Simulation summary

With Tersoff (force field), we obtain for GeSi3 (Pmc21) (+2.25% shear strain between [001] and [100]) a lowest optical phonon at the zone centre (negative if imaginary) of 120.6 cm⁻¹.
Calculations on NaYAsBr (P4/mmm) (-2% biaxial strain in the (001) plane) with DFT-PBEsol yield a lowest optical phonon at the zone centre (negative if imaginary) of 62.82 cm⁻¹.
With rev-vdW-DF2, we obtain for PbC3 (P-4m2, No. 115) a lowest optical phonon at the zone centre (negative if imaginary) of -31.93 cm⁻¹.
As measured, unstrained HfSiO4 (phase not stated) has an electronic permittivity of 3.8. Calculations on hafnium(IV) silicate (HfSiO4) (P-6m2, No. 187) (ε_biax = +2% in the (10-10) plane) with DFT-PBEsol yield a lowest optical phonon at the zone centre (negative if imaginary) of 27.93 cm⁻¹, a mean electronic relative permittivity of 2.267 and a long-wavelength refractive index (mean over directions) of 1.506.
With AM05, we obtain for an atomically thin sheet of SnCdSSe a lowest optical phonon at the zone centre (negative if imaginary) of 59.71 cm⁻¹.
Calculations on hexagonal vanadium diboride (ε_biax = -3% in the (0001) plane) with DFT-PBE yield a lowest optical phonon at the zone centre (negative if imaginary) of 490.3 cm⁻¹.
With revPBE+D3(BJ), we obtain for CuAu-ordered GaAlN2 (P-4m2) (-3% uniaxial strain along [001]) a lowest optical phonon at the zone centre (negative if imaginary) of 203.7 cm⁻¹.
Calculations on wurtzite magnesium telluride (P6_3mc, No. 186) (ε_biax = -1.2% in the (0001) plane) with DFT-PBEsol yield a lowest optical phonon at the zone centre (negative if imaginary) of 34.94 cm⁻¹ and a mean electronic relative permittivity of 5.584.
Calculations on CuAu-I GaAlAs2 (ε_biax = +1% in the (001) plane) with PET-OMat-S (machine-learned potential) yield a lowest optical phonon at the zone centre (negative if imaginary) of 86.35 cm⁻¹.
Calculations on In2TeS (R-3m, No. 166) with SevenNet-0 (machine-learned potential) yield a lowest optical phonon at the zone centre (negative if imaginary) of -109.6 cm⁻¹.
With DFT (LDA), we obtain for Sn2ZrTiO6 (P4mm, No. 99) a lowest optical phonon at the zone centre (negative if imaginary) of -74.56 cm⁻¹, a mean electronic relative permittivity of 7.146 and a long-wavelength refractive index (mean over directions) of 2.673.
With PET-OMat-S (machine-learned potential), we obtain for InGa3Al2N6 (P-4m2, No. 115) (-2.25% (110) biaxial strain, out-of-plane dimension fixed) a lowest optical phonon at the zone centre (negative if imaginary) of 91.77 cm⁻¹.
With PET-OMat-S (machine-learned potential), we obtain for Rb2InScSe4 (I-42m) a lowest optical phonon at the zone centre (negative if imaginary) of 46.62 cm⁻¹.
With PET-OMat-S+D3(BJ) (machine-learned potential), we obtain for cubic diamond (carbon) (ε_biax = +2% in the (110) plane) a lowest optical phonon at the zone centre (negative if imaginary) of 1193 cm⁻¹.
Calculations on ScGaO3 (R32, No. 155) with SevenNet-l3i5 (machine-learned potential) yield a lowest optical phonon at the zone centre (negative if imaginary) of 155.7 cm⁻¹.
With DFT-PBE, we obtain for an atomically thin sheet of TaTeSe a lowest optical phonon at the zone centre (negative if imaginary) of 105.9 cm⁻¹.
With PET-OMat-S (machine-learned potential), we obtain for Pb2CuWO6 (I4/m) a lowest optical phonon at the zone centre (negative if imaginary) of -75.66 cm⁻¹.
Calculations on Sn2Ge5Si5 (P3m1, No. 156) with MACE-MPA-0 (machine-learned potential) yield a lowest optical phonon at the zone centre (negative if imaginary) of 37.33 cm⁻¹.
Calculations on In4GaBN6 (Cm) with PET-MAD-S 1.6 (machine-learned potential) yield a lowest optical phonon at the zone centre (negative if imaginary) of 107.1 cm⁻¹.
Calculations on rhombohedral perovskite lanthanum gallium oxide with PET-OMAD-S+D3(BJ) (machine-learned potential) yield a lowest optical phonon at the zone centre (negative if imaginary) of 96.03 cm⁻¹.
With RPBE, we obtain for LiBaAs (P-6m2, No. 187) (ε_biax = -2.4% in the (0001) plane) a lowest optical phonon at the zone centre (negative if imaginary) of 83.99 cm⁻¹.
With Stillinger-Weber (force field), we obtain for cadmium(II) telluride (CdTe) (ε_biax = -2% in the (001) plane) a lowest optical phonon at the zone centre (negative if imaginary) of 205.0 cm⁻¹.
Measurements on unstrained RbBr (Fm-3m) find a refractive index of 1.553 (single crystal, at 589 nm, 298 K). Measurements on unstrained RbBr (NaCl structure, Fm-3m) find an electronic permittivity of 2.33 (square of refractive index). With PBEsol+D3(BJ), we obtain for rubidium bromide (RbBr) (Pm-3m, No. 221) (ε_biax = +2% in the (001) plane) a lowest optical phonon at the zone centre (negative if imaginary) of 82.90 cm⁻¹, a mean electronic relative permittivity of 3.065, a long-wavelength refractive index (mean over directions) of 1.751 and a birefringence (extraordinary less ordinary index) of -0.003.
Calculations on HfSnS4 (Imma, No. 74) with DFT-PBE yield a lowest optical phonon at the zone centre (negative if imaginary) of 28.17 cm⁻¹.